At the DFT (r2SCAN) level, Nb$_{Ga}^{0}$ in rhombohedral Nb$_{3}$Ru$_{4}$Ga (#166) (32-atom cell) shows a density of states within about 0.4 eV of the Fermi level of 0.767 states/eV per atom.
At the optPBE-vdW level, monoclinic Y$_{2}$CoInGa (#8) shows a density of states within about 0.4 eV of the Fermi level of 0.748 states/eV per atom.
According to DFT-PBEsol, Zn substituting for Ga (13-fold site) in YRuCo2Ga4 (R-3m) (1 in 16) has a density of states within about 0.4 eV of the Fermi level of 0.640 states/eV per atom.
At the vdW-DF2 level, Ba5Sb3 (P63/mcm) shows a density of states within about 0.4 eV of the Fermi level of 0.408 states/eV per atom.
At the DFT (r2SCAN) level, Pt$_{Fe}$ in hexagonal CaFe$_{6}$Ge$_{6}$ (#191) (1 in 18) (remark: doubtful: the run may have ended in a false, metastable or unconverged electronic or spin state) shows a density of states within about 0.4 eV of the Fermi level of 0.574 states/eV per atom, a spin polarisation near the Fermi level of 3.13 %, a net spin moment of the cell of 1.19 μB and a largest spin moment on one atom of 2.305 μB.
At the SCAN level, Pd$_{Al}$ in G-phase MnAl$_{12}$ (1 in 24) shows a density of states within about 0.4 eV of the Fermi level of 0.360 states/eV per atom.
According to mBEEF, MnFe3Co (I4mm) has a density of states within about 0.4 eV of the Fermi level of 0.607 states/eV per atom, a spin polarisation near the Fermi level of 5.35 % and a largest spin moment on one atom of 2.772 μB.
According to hybrid DFT (HSE06), Ti$_{Nb}$ (6-fold site) in tetragonal Nb$_{3}$B$_{2}$ (#127) (1 in 18) has a density of states within about 0.4 eV of the Fermi level of 0.266 states/eV per atom.
At the r²SCAN+rVV10 level, Pd$_{Pt}$ (next to 8 Fe and 4 Pt) in orthorhombic Fe$_{5}$Pt$_{3}$ (#65) (1 in 12) shows a density of states within about 0.4 eV of the Fermi level of 0.648 states/eV per atom, a spin polarisation near the Fermi level of -59.32 %, a net spin moment of the cell of 65.31 μB and a largest spin moment on one atom of 3.191 μB.
At the TM level, tetragonal LaSnO (#129) shows a density of states within about 0.4 eV of the Fermi level of 0.256 states/eV per atom.
According to optB88-vdW, Ta substituting for Sc in ScIrGa2 (P21/m) (1 in 8) has a density of states within about 0.4 eV of the Fermi level of 0.552 states/eV per atom.
At the mBEEF level, tetragonal Pd$_{7}$SnP$_{2}$Te$_{2}$ (#139) shows a density of states within about 0.4 eV of the Fermi level of 0.373 states/eV per atom.
At the DFT (LDA) level, Mn substituting for Ti in Heusler TiCo2Al (Fm-3m) (1 in 8) shows a density of states within about 0.4 eV of the Fermi level of 0.679 states/eV per atom, a spin polarisation near the Fermi level of 22.02 %, a net spin moment of the cell of 9.605 μB and a largest spin moment on one atom of 2.794 μB.
At the SOGGA level, Co$_{Fe}$ (site 2 of 4) in rhombohedral ordered Ta$_{0.25}$Nb$_{0.75}$Fe$_{2}$ (#160) (1 in 32) shows a density of states within about 0.4 eV of the Fermi level of 1.342 states/eV per atom, a spin polarisation near the Fermi level of -9.42 %, a net spin moment of the cell of 42.02 μB and a largest spin moment on one atom of 1.602 μB.
At the DFT-PBEsol level, Pb$_{Mo}$ in tetragonal Ta$_{3}$Mo$_{2}$ (#139) (1 in 10) shows a density of states within about 0.4 eV of the Fermi level of 0.707 states/eV per atom.
At the mBEEF level, RaIrPtSe4O2 (C2) shows a density of states within about 0.4 eV of the Fermi level of 0.677 states/eV per atom.
According to BEEF-vdW, trigonal U$_{2}$N$_{2}$Te (#164) has a density of states within about 0.4 eV of the Fermi level of 1.597 states/eV per atom, a spin polarisation near the Fermi level of 88.85 % and a largest spin moment on one atom of 1.933 μB.
According to BEEF-vdW, Zr$_{Y}$ in trigonal Mg$_{3}$Y$_{3}$Ir$_{2}$Zn (#157) (1 in 9) has a density of states within about 0.4 eV of the Fermi level of 0.677 states/eV per atom.
According to DFT-PBEsol, Al$_{Si}$ in tetragonal LaMo$_{2}$Si$_{2}$C (#123) (1 in 8) has a density of states within about 0.4 eV of the Fermi level of 0.510 states/eV per atom.
At the DFT (r2SCAN) level, Fe$_{Cr}$ in tetragonal HfCrN (#129) (1 in 8) (remark: doubtful: the cells may be in different spin or electronic states, so their differences needn't come from the stated change) shows a density of states within about 0.4 eV of the Fermi level of 0.342 states/eV per atom and a net spin moment of the cell of 3.109 μB.
At the r²SCAN+D3(BJ)+SOC level, Ir$_{Rh}$ in rhombohedral Mg$_{3}$Rh$_{3}$In (#166) (1 in 12) shows a density of states within about 0.4 eV of the Fermi level of 0.294 states/eV per atom.
At the DFT-PBEsol level, tetragonal CaRuCoSi$_{2}$ (#119) shows a density of states within about 0.4 eV of the Fermi level of 0.515 states/eV per atom.
At the DFT-PBEsol level, Ti₄AuN₃ (P6₃/mmc) shows a density of states within about 0.4 eV of the Fermi level of 0.445 states/eV per atom, a shear modulus (Hill average) of 119.7 GPa, a Young's modulus (Hill average) of 306.8 GPa, an elastic constant C11 of 420.2 GPa, an elastic constant C12 of 137.2 GPa and an elastic constant C13 of 146.5 GPa.
At the TASK level, a neutral Co-on-Rh antisite in RhCo3N (Pm-3m) (40-atom cell) shows a density of states within about 0.4 eV of the Fermi level of 0.828 states/eV per atom, a spin polarisation near the Fermi level of -87.66 %, a net spin moment of the cell of 54.56 μB and a largest spin moment on one atom of 2.021 μB.
At the DFT-PBEsol level, Cd$_{Hf}$ in delta-HfN (12.5% Cd) shows a density of states within about 0.4 eV of the Fermi level of 0.279 states/eV per atom.
According to hybrid DFT (HSE06), tetragonal PdPb$_{2}$ (#140) has a density of states within about 0.4 eV of the Fermi level of 0.391 states/eV per atom, a shear modulus (Hill average) of 21.96 GPa, a Young's modulus (Hill average) of 59.89 GPa, an elastic constant C11 of 112.8 GPa, an elastic constant C12 of 56.78 GPa and an elastic constant C13 of 50.87 GPa.
At the r²SCAN+rVV10 level, N$_{S}$ (next to 1 Cu and 3 Ti) in rhombohedral Cu$_{2}$Ti$_{3}$CrS$_{8}$ (#166) (1 in 16) (remark: not the ground state) shows a density of states within about 0.4 eV of the Fermi level of 0.271 states/eV per atom and a largest spin moment on one atom of 2.774 μB.
According to DFT (r2SCAN), a neutral Ga vacancy in Ca5MgGa2 (Fmmm) (32-atom cell) has a density of states within about 0.4 eV of the Fermi level of 0.826 states/eV per atom.
At the DFT-PBEsol level, P$_{N}$ (site 2 of 3) in rhombohedral Hf$_{3}$Zr$_{4}$N$_{7}$ (#146) (1 in 14) shows a density of states within about 0.4 eV of the Fermi level of 0.338 states/eV per atom.
At the DFT (r2SCAN) level, Vac$_{O}^{0}$ (site 1 of 2) in tetragonal Mo$_{2}$VO$_{6}$ (#136) (36-atom cell) shows a density of states within about 0.4 eV of the Fermi level of 0.396 states/eV per atom, a spin polarisation near the Fermi level of 45.91 %, a net spin moment of the cell of 8.83 μB and a largest spin moment on one atom of 1.377 μB.
According to DFT (r2SCAN), AuInSn (F-43m) (remark: doubtful) has a density of states within about 0.4 eV of the Fermi level of 0.299 states/eV per atom.
According to hybrid DFT (HSE06), H$_{i}^{0}$ in rhombohedral La$_{2}$Rh$_{3}$Zn (#166) (24-atom cell) has a density of states within about 0.4 eV of the Fermi level of 0.344 states/eV per atom.